Computed values

Within r²SCAN, CaAlAtO6 (P-31c) is found to have an electron DOS mass mde of 0.76 m₀, a NC (300 K) of 1.7e+19 cm^-3, a splitting between the lowest and second-lowest conduction bands of 0.13 eV, an effective mass (holes) of 8.4 m₀, a hole density-of-states effective mass of 19 m₀ and an effective density of states in the valence band at 300 K of 2.1e+21 cm^-3. Within r²SCAN, YScB12 (P4/mmm) is found to have an optical dielectric constant (real part, 633 nm) of 3.8 and an Im(ε) at 633 nm of 2.1. CaGaAl (P-6m2) was studied in r²SCAN, where its average atomic basin volume of calcium from Bader analysis equals 14.7 Å³, its average atomic basin volume of gallium from Bader analysis equals 35.0 Å³ and its average atomic basin volume of aluminum from Bader analysis equals 18.6 Å³. Rb2PuI4Br2 (C2/m) was studied in r2SCAN+U, where its dNN(Pu–Br) equals 2.75 Å, its dNN(Pu–I) equals 3.01 Å and its dNN(Rb–Br) equals 3.49 Å. Within r2SCAN+rVV10, C12H28O4P2PtS4 (P-1) is found to have a P 3p orbital occupancy per atom of 1.4, a band center ε_3p − E_VBM of occupied P states of -6.41 eV, an O 2p orbital occupancy per atom of 4.6, a band center ε_2p − E_VBM of occupied O states of -5.57 eV, a S 3p orbital occupancy per atom of 4.5 and a band center ε_3p − E_VBM of occupied S states of -2.93 eV. V2MoRh3 (P4/mmm) was studied in r²SCAN, where its V 3d partial density of states at the Fermi level per eV per V atom equals 1.50, its Mo 4d partial density of states at the Fermi level per eV per Mo atom equals 0.71 and its Rh 4d partial density of states at the Fermi level per eV per Rh atom equals 0.39. LuNi2 Laves phase was studied in r²SCAN, where its interband imaginary permittivity ε″ at 3 eV equals 14 and its interband imaginary permittivity ε″ at 5 eV equals 5.9. Within r²SCAN, LaScMgGe2 (I-4m2) is found to have a La-site Vzz of 0.72 ×10²¹ V/m², an electric field gradient asymmetry η at the lanthanum nucleus of 0.00, a La quadrupolar coupling constant CQ (absolute value) of 3.60 MHz, a La NQR frequency ν_NQR (highest line) of 0.772 MHz, a Sc-site Vzz of -1.68 ×10²¹ V/m² and an electric field gradient asymmetry η at the scandium nucleus of 0.00. Within r²SCAN, MgHfFe4 (F-43m) is found to have an average atomic basin volume of magnesium from Bader analysis of 5.6 Å³, an average atomic basin volume of hafnium from Bader analysis of 15.6 Å³ and an average atomic basin volume of iron from Bader analysis of 16.1 Å³. Within r²SCAN, MnIr3 (Pmm2) is found to have a magnetic moment per atom of 0.00 Bohr magnetons per atom. Within r2SCAN+rVV10, W7MoSe16 (P-6m2) is found to have a W 5d orbital occupancy per atom of 5.0, a band center ε_5d − E_VBM of occupied W states of -3.21 eV, a Mo 4d orbital occupancy per atom of 5.3, a band center ε_4d − E_VBM of occupied Mo states of -3.00 eV, a Se 4p orbital occupancy per atom of 4.2 and a band center ε_4p − E_VBM of occupied Se states of -3.74 eV. Within r2SCAN+rVV10 shifted to the HSE06 gap, Fr2Pd3S4 (Fmmm) is found to have a refractive index in the long-wavelength limit of 2.50, an electronic dielectric constant of 6.27, a real refractive index (589 nm) of 2.79, a birefringence Δn at long wavelengths of 0.061, a 589 nm birefringence of 0.037 and an E_onset (direct absorption, α = 1/μm) of 2.51 eV. Within r²SCAN, PuH2CP2O6 (C2/m) is found to have a magnetic moment per atom of 0.33 Bohr magnetons per atom. Within r²SCAN, CaNiAs (P6_3/mmc) is found to have a local magnetic moment on Ni of 0.17 μ_B. Within r²SCAN, Rh3Sn2Ge (Cmcm) is found to have a dNN(Rh–Ge) of 2.46 Å and a dNN(Rh–Sn) of 2.70 Å. Within r²SCAN, HfTiPd2Sn2 (Pm) is found to have a ratio of bulk to shear moduli (K/G) of 2.29, a longitudinal sound velocity of 4.78 km s⁻¹, a S-wave velocity VS of 2.51 km s⁻¹, a Debye velocity of 2.81 km s⁻¹, a Debye temperature θD of 306 K and a minimum lattice contribution to the thermal conductivity of 0.73 W/(m K). Within HSE06, kyanite-type Al2GeO5 (P-1) is found to have a computed Eg of 6.04 eV. Within r2SCAN+rVV10, SrSbBr (P2_1/m) is found to have a volume of 30.2 Å³/atom. Sr2FeRhO6 (R-3) was studied in r2SCAN+U, where its Sr-site Vzz equals 1.35 ×10²¹ V/m², its electric field gradient asymmetry η at the strontium nucleus equals 0.00, its Sr quadrupolar coupling constant CQ (absolute value) equals 9.94 MHz, its Sr NQR frequency ν_NQR (highest line) equals 1.66 MHz, its Fe-site Vzz equals 0.19 ×10²¹ V/m² and its electric field gradient asymmetry η at the iron nucleus equals 0.00. Ba2AuSe (Cmcm) was studied in r2SCAN+rVV10, where its mean imaginary dielectric constant ε₂ due to interband transitions at wavelengths of 800 to 2500 nm equals 5.4. Tm2ReC2 (Pnma) was studied in r²SCAN, where its ⟨q_Bader⟩(Tm) equals 1.68 e, its ⟨q_Bader⟩(Re) equals 0.07 e and its ⟨q_Bader⟩(C) equals -1.71 e. Eu2Mn(BO3)2 (C2/m) was studied in r2SCAN+U, where its spin splitting between the valence band edges equals 2.48 eV and its conduction band edge splitting ΔEc between spin channels equals 0.62 eV. Within r2SCAN shifted to the HSE06 gap+SOC, Rb2Tl3NpS6 (C2/m) is found to have a computed optical absorption onset relative to Eg of 0.09 eV, an E_onset (direct absorption, α = 10/μm) of 2.21 eV, a direct-transition absorption coefficient α(589 nm) of 9.3 per μm and an ideal PCE at 0.5 μm absorber thickness (direct transitions only) of 27.9 %. Within r2SCAN+U shifted to the HSE06 gap, La2NiOsO6 (R-3) is found to have a refractive index in the long-wavelength limit of 2.38, an electronic dielectric constant of 5.65, a real refractive index (589 nm) of 2.20, a birefringence Δn at long wavelengths of 0.006, a 589 nm birefringence of 0.023 and an E_onset (direct absorption, α = 1/μm) of 1.96 eV. SrPt3Ag2 (P6/mmm) was studied in r²SCAN, where its mean imaginary dielectric constant ε₂ due to interband transitions at wavelengths of 800 to 2500 nm equals 25. YbNiAl2 (Cmcm) was studied in r²SCAN, where its Yb 5d orbital occupancy per atom equals 2.1, its centroid of the occupied Yb 5d PDOS (EF = 0) equals -2.99 eV, its Yb 4f orbital occupancy per atom equals 13.6, its centroid of the occupied Yb 4f PDOS (EF = 0) equals -0.63 eV, its Ni 3d orbital occupancy per atom equals 8.9 and its centroid of the occupied Ni 3d PDOS (EF = 0) equals -2.16 eV. Within r²SCAN, YGe2NbO8 (I-4m2) is found to have a ratio of bulk to shear moduli (K/G) of 2.34, a longitudinal sound velocity of 7.68 km s⁻¹, a S-wave velocity VS of 4.00 km s⁻¹, a Debye velocity of 4.48 km s⁻¹, a Debye temperature θD of 584 K and a minimum lattice contribution to the thermal conductivity of 1.7 W/(m K). LiLaMg11 (C2/m) was studied in r²SCAN, where its ⟨q_Bader⟩(Li) equals 0.83 e and its ⟨q_Bader⟩(La) equals 1.09 e. Within r²SCAN, Sc4AlGeN2 (P-6m2) is found to have an Al-site Vzz of -5.46 ×10²¹ V/m², an electric field gradient asymmetry η at the aluminum nucleus of 0.00, an Al quadrupolar coupling constant CQ (absolute value) of 19.4 MHz, an Al NQR frequency ν_NQR (highest line) of 5.81 MHz, a Ge-site Vzz of -23.9 ×10²¹ V/m² and an electric field gradient asymmetry η at the germanium nucleus of 0.00. Within r²SCAN, La3ThPa2N6 (C2/m) is found to have an electronic DOS at the Fermi energy of 0.36 per eV per atom. Cr3Si-type Mo3Si was studied in r²SCAN, where its reflectance dip wavelength equals 740 nm and its reflectance R(λ_dip) equals 56 %. SrCa2Al9 (R-3m) was studied in r²SCAN, where its volume-normalized absorption cross section of a small nanosphere in water (400–700 nm) equals 12 μm²/μm³ and its volume-normalized absorption cross section of a small nanosphere in water (700–1350 nm) equals 3.5 μm²/μm³.